tetragonal praseodymium oxyiodide (P4/nmm, no. 129) / HSE06 (remark: 4f levels left out) / calculated lowest direct bandgap 4.70 eV
hexagonal CsAg2H3 (P6/mmm, no. 191) / r2SCAN / calculated VBM–CBM gap 0.99 eV
Cs3Fe8As8 (P4/mmm) / r2SCAN / formation energy per atom -0.31 eV atom⁻¹
monoclinic ordered Rb0.2Na0.2Li0.6Br (P2_1, no. 4) / PBE / formation energy per atom -1.58 eV atom⁻¹
orthorhombic Ca3AsN / an optimally tuned hybrid (PBE-based, with a spin-orbit correction) / min. direct gap minus E_g (optimally tuned hybrid DFT) 0.00 eV
Mg2SeS (R-3m) / r2SCAN / cell volume per atom 19.0 A^3/atom
orthorhombic sulfuryl chloride (Fdd2, no. 43) / r2SCAN+rVV10 / formation energy per atom -0.87 eV atom⁻¹
Zn3In2S6 (P3m1) / r2SCAN / electronic dielectric permittivity ε_el (r2SCAN meta-GGA) 7.30
NaAgS (Fddd) / PBE / formation energy per atom -0.65 eV atom⁻¹
trigonal YB9 (P-3m1, no. 164), no spin / r2SCAN / formation energy per atom -0.22 eV atom⁻¹
monoclinic ordered Hf0.5Zr0.5Cl4 (P2, no. 3) / r2SCAN+rVV10 / magnetization M 0.00 μB/atom
cubic sodium tungstate / HSE06 / calculated lowest direct bandgap 6.71 eV / ρ_calc 5.10 g/cm3
cubic perovskite cesium strontium chloride / PBE / ρ_calc 2.90 g/cm3 / atomization energy per atom 3.67 eV atom⁻¹
orthorhombic KTcAgH9 (Amm2, no. 38) / r2SCAN / Bader charge on H -0.25 e
monoclinic Ag3F4 (P2_1/c, no. 14) / r2SCAN / cell volume per atom 14.8 A^3/atom
rhombohedral germylrubidium (R3m, no. 160) / HSE06 / calculated lowest direct bandgap 2.79 eV
manganese aluminum boride MAB phase (Cmmm, no. 65), no spin / r2SCAN / K_0 258 GPa
orthorhombic Cr3O7 (Immm, no. 71) / r2SCAN+U / formation energy per atom -1.74 eV atom⁻¹
ThAuSi (P-6m2) / isotropic Eliashberg theory in PBEsol / isotropic Eliashberg T_c 7.7 K
rhombohedral Mo2(SO4)3 (R-3, no. 148) / r2SCAN / cell volume per atom 13.9 A^3/atom
trigonal ordered Ba0.5Ca0.5MoO4 (P-3m1, no. 164) / HSE06 / calculated VBM–CBM gap 6.03 eV
monoclinic CsCuF5 (Cc, no. 9) / r2SCAN / formation energy per atom -1.90 eV atom⁻¹
brownmillerite-type Sr2In2O5 / r2SCAN / magnetization M 0.00 μB/atom
tetragonal VAu (P4/mmm, no. 123) / PBE / ρ_calc 12.88 g/cm3 / energy relative to competing phases 93 meV/atom / atomization energy per atom 4.19 eV atom⁻¹ / DOS at the Fermi level 1.16 per eV per atom